Simulation summary

Compound; Case; Theory; Remark; Adsorption energy of the reacted state relative to the gas-phase molecule (negative if exothermic) [eV]
AlMe2Cl on the (110) face of bare Nb; coverage 0.81 per nm², reacted: split into AlCH3 (on Nb), CH3 (on Nb) and Cl (on Nb), 1 Al-C and 1 Al-Cl bonds opened; vdW-DF2; "the same calculation in r2SCAN+rVV10 missed its lab check; counts from the monomer, though the vapour can be largely dimers; other products may be lower"; -2.05
AlMe3 adsorbed on bare α-MoO3(010); coverage 0.77 per nm², reacted: its Al on 2 O, rearranged, and in the adsorbate 1 Al-C bond opened and 1 C-C bond formed; rev-vdW-DF2//r2SCAN+rVV10; "not checked against measurements; electrons probably enter the slab's conduction band, so it's sensitive to the cell and method; counts from the monomer, though the vapour can be largely dimers; other products may be lower"; -3.29
Pt(MeCp)Me3 adsorbed on bare W(110); coverage 0.88 per nm², reacted: split into PtC8H13 (on W) and CH3 (on W), 3 Pt-C bonds opened; r2SCAN+rVV10; "this method missed its lab check; other products may be lower"; -4.78
hexafluoroacetylacetone (enol) adsorbed on hydroxylated monoclinic HfO2(-111), with 2.3 terminal OH and 2.3 bridging OH per nm²; coverage 0.76 per nm², reacted: split into C5HO2F6 (on Hf) and H (on O), 1 O-H bond opened; rev-vdW-DF2//r2SCAN+rVV10; "not checked against measurements; other products may be lower"; -1.87
adsorbed O3 on bare Cu(111); coverage 1.14 per nm², reacted: split into O2 (on Cu) and O (on Cu), 1 O-O bond opened; rev-vdW-DF2; "the same calculation in r2SCAN+rVV10 missed its lab check; other products may be lower"; -4.00
O2 on mono-H-terminated Ge(100)-(2×1), both dimer atoms carrying one H each; coverage 0.78 per nm², reacted: 2 of its O on 1 Ge, inserted into a surface bond, and in the surface 1 Ge-Ge bond opened; rev-vdW-DF2//r2SCAN+rVV10; "not checked against measurements; other products may be lower"; -1.38
O2 adsorbed on amorphous Si3N4 with 4.3 NH2 and 4.3 NH per nm²; coverage 0.86 per nm², reacted: split into O (on N) and O (on Si), 1 O-O bond opened; RPBE-D3//r2SCAN+rVV10; "not checked against measurements; one small patch, and a learned potential made the glass; the surface is metastable, as it has a lower form; other products may be lower"; -0.20
SiH3(NMe2) adsorbed on bare θ-TaN(0001), ending in Ta; coverage 1.12 per nm², reacted: split into SiH2 (on Ta), H (on Ta) and C2H6N (on Ta), 1 Si-H and 1 Si-N bonds opened; rev-vdW-DF2; "the same calculation in r2SCAN+rVV10 missed its lab check; the surface is metastable, as it has a lower form; other products may be lower"; -4.71
WCl5 adsorbed on the hydroxylated (0001) surface of α-Al2O3, with 15.3 bridging OH groups per nm²; coverage 0.73 per nm², reacted: WOHCl5 (with OH from the surface, unbound); ωB97M-V//r2SCAN+rVV10; "not checked against measurements; other products may be lower"; -1.51
InEt3 adsorbed on bare β-Ga2O3(010); coverage 0.73 per nm², reacted: split into InC4H10 (on O) and C2H5 (on Ga), 1 In-C bond opened; rev-vdW-DF2//r2SCAN+rVV10; "not checked against measurements; the surface is metastable, as it has a lower form; other products may be lower"; -3.41
Hf(NMe2)4 adsorbed on hydroxylated bixbyite In2O3(111), with 3.4 bridging OH per nm²; coverage 0.56 per nm², reacted: HfC8H25N4 (with H from the surface, on In and O); RPBE-D3//r2SCAN+rVV10; "not checked against measurements; other products may be lower"; -2.13
AlMe2Cl adsorbed on GaN(10-10), with one F on each top Ga and one H on each top N; coverage 1.01 per nm², reacted: split into AlCH3FCl (with F from the surface, on F) and CH3 (on Ga), 1 Al-C bond opened; RPBE-D3//r2SCAN+rVV10; "not checked against measurements; counts from the monomer, though the vapour can be largely dimers; other products may be lower"; -2.25
SiH3(NMe2) adsorbed on Mo(110), with half a layer of O in threefold hollows (2×1); coverage 0.89 per nm², reacted: split into SiC2H8N (on Mo and O) and H (on Mo), 1 Si-H bond opened; rev-vdW-DF2; "not checked against measurements; other products may be lower"; -1.75
XeF2-adsorbed hydroxylated anatase TiO2 (001) surface, 4.7 terminal OH groups/nm²; coverage 0.78 per nm², reacted: split into Xe (unbound) and 2 × F (on Ti), 2 Xe-F bonds opened; r2SCAN+rVV10; "not checked against measurements; the real surface's reconstruction is left out; other products may be lower"; -2.02
ethanethiol on the bare RuAl(110) surface; coverage 1.00 per nm², reacted: split into C2H5S (on Ru) and H (on Ru), 1 S-H bond opened; rev-vdW-DF2; "the same calculation in r2SCAN+rVV10 missed its lab check; other products may be lower"; -2.86
XeF2 adsorbed on AlN(0001) with NH2 on 3/4 of the top Al atoms and NH3 on the remaining 1/4; coverage 1.00 per nm², reacted: split into Xe (unbound), F (unbound) and F (on Al), 2 Xe-F bonds opened; rev-vdW-DF2//r2SCAN+rVV10; "not checked against measurements; the slab has an unscreened polarization field; other products may be lower"; -4.17
Ta(NMe2)5 adsorbed on bare Ru(0001); coverage 0.99 per nm², reacted: split into TaC8H24N4 (on Ru) and C2H6N (on Ru), 1 Ta-N bond opened; r2SCAN+rVV10; "this method missed its lab check; other products may be lower"; -3.23
CF3COOH adsorbed on Si0.5Ge0.5(100)-(2×1), with one H on each dimer atom; coverage 0.82 per nm², reacted: C2H2O2F3 (with H from the surface, on Si); ωB97M-V//r2SCAN+rVV10; "not checked against measurements; one random arrangement of the alloy; other products may be lower"; -1.63
acetic acid adsorbed on hydroxylated bixbyite Y2O3(111), with 3.1 bridging OH per nm²; coverage 0.52 per nm², reacted: split into C2H3O2 (on Y) and H (on O), 1 O-H bond opened; RPBE-D3//r2SCAN+rVV10; "not checked against measurements; other products may be lower"; -2.26
hexafluoroacetylacetone (enol) adsorbed on fluorinated wurtzite ZnO(10-10), with 11.9 F per nm²; coverage 0.75 per nm², reacted: split into C5HO2F6 (on Zn) and H (on O), 1 O-H bond opened; HSE06-D3//r2SCAN+rVV10; "not checked against measurements; the surface is metastable, as it has a lower form; other products may be lower"; -0.93
H2O2 on Si(111) terminated by one H atom per surface Si atom; coverage 0.87 per nm², reacted: split into 2 × OH (on Si), 1 O-O bond opened; r2SCAN+rVV10; "not checked against measurements; other products may be lower"; -4.33
adsorbed Si2H6 on a bare monoclinic ZrO2 (-111) surface; coverage 0.75 per nm², reacted: split into SiH3 (on O) and SiH3 (on Zr), 1 Si-Si bond opened; HSE06-D3//r2SCAN+rVV10; "not checked against measurements; other products may be lower"; -1.65
adsorbed NF3 on bare Pt(111); coverage 0.94 per nm², reacted: split into NF (on Pt) and 2 × F (on Pt), 2 F-N bonds opened; vdW-DF2; "the same calculation in r2SCAN+rVV10 missed its lab check; other products may be lower"; -2.00
NiCp2 adsorbed on α-cristobalite SiO2(101) with 2.4 OSiMe3 and 2.4 OH per nm²; coverage 0.61 per nm², reacted: NiC11H13 (with CH3 from the surface, on Si), 2 Ni-C bonds opened; HSE06-D3//r2SCAN+rVV10; "not checked against measurements; one of several forms of this termination; other products may be lower"; -0.26
(3-aminopropyl)triethoxysilane adsorbed on TiN(111), with a full layer of O in the places of the next N, and H on one O in three; coverage 0.62 per nm², reacted: SiC9H24NO3 (with H from the surface, unbound); vdW-DF2; "not checked against measurements; an idealized termination; other products may be lower"; -1.74
adsorbed PH3 on bare Rh(111); coverage 1.01 per nm², reacted: split into PH (on Rh) and 2 × H (on Rh), 2 P-H bonds opened; RPBE; "the same calculation in r2SCAN+rVV10 missed its lab check; other products may be lower"; -2.49
SiH3 on O-precovered Ir(111) (quarter monolayer, fcc hollows, 2×2 periodicity); coverage 0.98 per nm², reacted: split into Si (on Ir and O), OH (with O from the surface, unbound) and 2 × H (on Ir), 3 Si-H bonds opened; vdW-DF2; "not checked against measurements; other products may be lower"; -4.36
adsorbed CO on amorphous InGaZnO4 at an OH coverage of 6.9 groups per nm²; coverage 0.86 per nm², reacted: CHO2 (with OH from the surface, on In and Zn); r2SCAN+rVV10; "not checked against measurements; one small patch, and a learned potential made the glass; the surface is metastable, as it has a lower form; other products may be lower"; -0.54
AlMe2Cl adsorbed on bare monoclinic WO3(001); coverage 0.92 per nm², reacted: split into AlCH3Cl (on O and W) and CH3 (on O), 1 Al-C bond opened; rev-vdW-DF2//r2SCAN+rVV10; "not checked against measurements; electrons probably enter the slab's conduction band, so it's sensitive to the cell and method; counts from the monomer, though the vapour can be largely dimers; other products may be lower"; -2.50